According to HSE, Rh₂CrCd (P4/mmm, #123) has a theoretical energy band gap of 0.0 eV.
At the r²SCAN level, ZrNbNi2Si4 (P4mm) shows an atomic volume of 14 Å3/atom.
At the RPA@r²SCAN level, SnLi₂MgS₄ (I-42m, #121) shows a formation energy from the elements of -1.3 eV atom⁻¹.
At the LDA level, AlIn₂ScN₄ (P4/mmm, #123) (remark: doubtful: it includes the strain energy of another functional's geometry) shows a formation energy from the elements of -0.8 eV atom⁻¹.
At the GGA-PBEsol level, V4Cd5O12 (C2/c) shows an atomic volume of 12 Å3/atom.
According to HSE, a nanosheet of AmOBr has an ionization energy of 6.6 eV.
At the SCAN+rVV10 level, AlInPSb (P3m1, #156) shows an electronic density of states near the Fermi level (within about 0.2 eV) of 0.038 states/eV per atom.
At the GGA-PBEsol level, La3Pd4Ag4 (Immm) shows an electronic density of states near the Fermi level (within about 0.4 eV) of 0.492 states/eV per atom, an arithmetic mean of the Voigt and Reuss shear moduli of 20.07 GPa, a Young's modulus (Voigt–Reuss–Hill average) of 56.23 GPa, a Poisson's ratio ν_H in the Hill approximation of 0.401, a longitudinal sound speed in the polycrystalline material of 3.662 km/s and a v_t (polycrystal) of 1.488 km/s.
According to PBEsol+DMFT, WNb₆TaC₄ (P3m1, #156) (+1% biaxial strain in the (0001) plane) has a largest paramagnetic-state d-shell local moment at long times of 0.082 Bohr magnetons, a max. instantaneous d moment of 1.687 Bohr magnetons and a quasiparticle mass renormalization of 1.066.
At the rev-vdW-DF2 level, La₂NBr₂ (P-3m1, #164) shows an atomic volume of 26 Å3/atom.
At the PBEsol+D3(BJ) level, CdCa₂O₂I₂ (C2/m, #12) shows a directionally averaged hole effective mass (harmonic mean) of 0.554 m_0.
According to PET-OMat-S (machine-learned potential), Cs2InBr5 (P4/mmm) (remark: without LO-TO splitting) has a top zone-centre optical mode of 182 cm^-1.